First-principles data

Compound  Space group  System  Method  Remark  Substitution energy E_sub [eV]
hexagonal Si3 Y5  P63/mcm  Li atom occupying a Si lattice site (Li_Si), substituted fraction x = 1/12  PET-OMat-S (machine-learned potential)  -  2.69
B2 IrAl  -  Cr atom occupying an Al lattice site (Cr_Al), substituted fraction x = 1/16  SevenNet-0 (machine-learned potential)  -  1.58
rhombohedral Ag2 Ba4 Ga1  R-3m  Pb atom occupying an Ag lattice site (Pb_Ag), substituted fraction x = 1/8  PBEsol  -  -0.70
tetragonal Al5 Pd1 Zr1  P4/mmm  Pt atom occupying a Pd lattice site (Pt_Pd), substituted fraction x = 1/4  PBEsol  -  -0.57
Y5Ir3  P63/mcm  Ta substituting for Y (14-fold site), 1 in 20  HSE06  -  0.80
TaSe3  P21/m  Sr substituting for Ta (site 1 of 2), 1 in 12  rMS-RPBEl  doubtful: it includes the strain energy of another functional's geometry  0.70
B2 CoSi  -  vanadium atom occupying a Co lattice site, substituted fraction x = 1/16  PET-OMat-S (machine-learned potential)  -  0.16
tetragonal Ga5 La1 Rh1  P4/mmm  In atom occupying a Ga lattice site (In_Ga) (12-fold site), substituted fraction x = 1/20  r2SCAN  -  0.02
Ruddlesden-Popper Sr2TiO4  -  W atom occupying a Ti lattice site (W_Ti), substituted fraction x = 1/9  LDA  doubtful: it includes the strain energy of another functional's geometry  3.59
L12 VRh3  -  Ta atom occupying a vanadium lattice site (Ta_V), substituted fraction x = 1/8  MACE-MPA-0 (machine-learned potential)  -  -0.72
wolframite-type ScNbO4  -  Pb atom occupying a Sc lattice site (Pb_Sc), substituted fraction x = 1/4  PET-OMat-S (machine-learned potential)  -  7.26
monoclinic Al2 Ga1 Te3  C2/m  Si atom occupying an Al lattice site (Si_Al) (next to 1 Al and 3 Te), substituted fraction x = 1/12  rev-vdW-DF2  doubtful: it includes the strain energy of another functional's geometry  1.69
MgCo6P4  P-6m2  Te substituting for P (9-fold site), 1 in 12  r2SCAN  -  3.73
trigonal F3 Pd1  P321  Au atom occupying a Pd lattice site (Au_Pd) (site 1 of 2), substituted fraction x = 1/9  PET-OMat-S (machine-learned potential)  -  1.07
InS  Pnnm  Ge substituting for S, 1 in 16  MS1  doubtful: it includes the strain energy of another functional's geometry  2.40
cubic Al16 Rh7 Ti6  Fm-3m  Ge atom occupying an Al lattice site (Ge_Al) (9-fold site), substituted fraction x = 1/16  r2SCAN  -  0.04
L12 CrPd3  Pm-3m  W substituting for Cr, 1 in 8  PBEsol  -  -0.27
hcp Fe  P63/mmc  Ir substituting for Fe, 1 in 36  optPBE-vdW  doubtful: it includes the strain energy of another functional's geometry  -0.11
rhombohedral Mo2 Ta1 W2  R-3m  Hf atom occupying a W lattice site (Hf_W), substituted fraction x = 1/14  HSE06  doubtful  0.43
orthorhombic Ge1 Te4 Ti1  Cmc21  Se atom occupying a Te lattice site (Se_Te) (site 4 of 4), substituted fraction x = 1/24  r2SCAN+D3(BJ)  -  -0.38
cubic BaFeO3  Pm-3m  Ni atom occupying a Fe lattice site (Ni_Fe), substituted fraction x = 1/7  r2SCAN  doubtful: the cells may differ in a second way, such as a distortion that only some of them made, so their differences needn't come from the stated change  1.86
orthorhombic CuGeO3  -  Co atom occupying a Cu lattice site (Co_Cu), substituted fraction x = 1/6  HSE06  not the ground state; doubtful: it includes the strain energy of another functional's geometry  -1.38
Be4CoAl  F-43m  Ni substituting for Co, 1 in 8  r2SCAN+rVV10  -  0.20
tetragonal Hf2 Nb1 Pd9  P4/mmm  Ti atom occupying a Hf lattice site (Ti_Hf), substituted fraction x = 1/4  r2SCAN+rVV10  -  0.66
thortveitite-type Y2Si2O7  -  Ag atom occupying an Y lattice site (Ag_Y), substituted fraction x = 1/6  MACE-MPA-0 (machine-learned potential)  -  10.37
Hf4GaSnN2  P-6m2  Zr substituting for Hf (site 2 of 2), 1 in 16  HSE06  -  -0.20
trigonal Ba3 O9 Sc2 Zr1  P-3m1  Lu atom occupying a Sc lattice site (Lu_Sc), substituted fraction x = 1/4  BEEF-vdW  doubtful: it includes the strain energy of another functional's geometry  0.37
orthorhombic Cd1 Hg3 S1 Te3  Amm2  As atom occupying a S lattice site (As_S), substituted fraction x = 1/4  PBEsol  -  0.99
triclinic O8 Ti1 V3  P1  Al atom occupying a vanadium lattice site (Al_V) (site 1 of 3), substituted fraction x = 1/9  HSE06  doubtful: the cell isn't fully relaxed  -0.46
Sc8BiSb5  I-4  Sn substituting for Sb (site 1 of 2), 1 in 10  r2SCAN  -  0.63
rhombohedral Al8 C3 N4  R-3m  Fe atom occupying an Al lattice site (Fe_Al) (next to 1 C and 3 N), substituted fraction x = 1/24  SevenNet-l3i5 (machine-learned potential)  -  2.84
In3Ga3AlSb7  Cm  Cd substituting for In (site 2 of 3), 1 in 9  LDA  doubtful: it includes the strain energy of another functional's geometry  0.45